First-principles data

[r²SCAN+rVV10] amorphous MoO3 with 4.1 OH/nm² (model of the native oxide on Mo), HfCl4 adsorbed on a full inhibitor layer of (dimethylamino)trimethylsilane (bound by SiMe3(NMe2) + H* → SiC3H9* + C2H7N; 2.7 per nm²), less one molecule per cell,, 1.46 nm² of surface per supercell (remark: one patch of a glass that a learned potential made): shortest hafnium–oxygen distance, from the molecule to the surface = 2.19 Å, height of the precursor Hf atom above the topmost heavy atom of the undisturbed layer = -1.5 Å, Q_Bader(adsorbate) = -0.04 e
[r²SCAN+rVV10] Cu2O(100) with 5.6 bridging OH per nm² (a model of copper's native oxide), HfCl4 adsorbed on a full inhibitor layer of bis(dimethylamino)dimethylsilane (bound by SiMe2(NMe2)2 + H* → SiC4H12N* + C2H7N; 1.4 per nm²), less one molecule per cell,, 1.43 nm² cell: shortest hafnium–oxygen distance, from the molecule to the surface = 2.29 Å, Q_Bader(adsorbate) = -0.12 e
[r²SCAN+rVV10] disordered RuO2 layer on Ru(0001), with 3.8 OH per nm² (a model of ruthenium's native oxide), tetrakis(dimethylamido)hafnium adsorbed, 1.57 nm² of surface per supercell (remark: a structure isn't fully relaxed; includes a change of the surface's moments; includes a rearrangement of the surface; one patch of a glass that a learned potential made): shortest hafnium–oxygen distance, from the molecule to the surface = 2.12 Å, shortest nitrogen–ruthenium distance, from the molecule to the surface = 2.06 Å, shortest nitrogen–hydrogen distance, from the molecule to the surface = 2.29 Å, relative lengthening of the molecule's most elongated Hf-N bond upon adsorption = 11 %, Q_Bader(adsorbate) = 0.63 e
[r²SCAN+rVV10] a-TiO2 with a surface OH coverage of 4.1 per nm², tetrakis(dimethylamido)hafnium adsorbed on a full inhibitor layer of aniline (bound by aniline + OH* → C6H6N* + H2O; 2.7 per nm²), 1.46 nm² of surface per supercell (remark: one patch of a glass that a learned potential made): shortest hafnium–oxygen distance, from the molecule to the surface = 2.24 Å, shortest nitrogen–titanium distance, from the molecule to the surface = 2.11 Å, height of the precursor Hf atom above the topmost heavy atom of the undisturbed layer = -1.8 Å, Q_Bader(adsorbate) = 0.21 e
[r²SCAN+rVV10] bare a-HfO2, HfCl4 adsorbed on a full inhibitor layer of (dimethylamino)trimethylsilane (bound by SiMe3(NMe2) → SiC3H9* + C2H6N*; 0.8 per nm²), 1.19 nm² of surface per supercell (remark: one patch of a glass that a learned potential made): shortest hafnium–oxygen distance, from the molecule to the surface = 2.06 Å, shortest chlorine–hafnium distance, from the molecule to the surface = 2.52 Å, height of the precursor Hf atom above the topmost heavy atom of the undisturbed layer = -2.2 Å, Q_Bader(adsorbate) = -0.15 e
[r²SCAN+rVV10] (110)-oriented Mo with a (2×1) superstructure of O in threefold hollows (one O per two surface Mo atoms), tetrakis(dimethylamido)hafnium adsorbed, 1.12 nm² of surface per supercell (remark: the adsorbed molecule has a nearly broken bond): shortest hafnium–oxygen distance, from the molecule to the surface = 2.19 Å, shortest nitrogen–molybdenum distance, from the molecule to the surface = 2.30 Å, relative lengthening of the molecule's most elongated Hf-N bond upon adsorption = 20 %, Q_Bader(adsorbate) = 0.29 e
[r²SCAN+rVV10] (0001) surface of β-Si3N4 with 6.0 OH and 6.0 NH groups per square nanometre, trichloro(cyclopentadienyl)hafnium adsorbed, 1.50 nm² of surface per supercell (remark: includes a surface proton's move; the slab has a lower form): shortest hafnium–oxygen distance, from the molecule to the surface = 2.02 Å, shortest chlorine–hydrogen distance, from the molecule to the surface = 2.02 Å, relative lengthening of the molecule's most elongated Hf-Cl bond upon adsorption = 10 %, Q_Bader(adsorbate) = -0.06 e
[r²SCAN+rVV10] monoclinic ZrO2(-111), hydroxylated (4.5 bridging OH per nm²), trichloro(cyclopentadienyl)hafnium adsorbed, 1.33 nm² of surface per supercell (remark: includes a rearrangement of the surface): shortest hafnium–oxygen distance, from the molecule to the surface = 2.11 Å, shortest chlorine–zirconium distance, from the molecule to the surface = 2.78 Å, shortest chlorine–hydrogen distance, from the molecule to the surface = 1.97 Å, relative lengthening of the molecule's most elongated Hf-Cl bond upon adsorption = 12 %, Q_Bader(adsorbate) = -0.10 e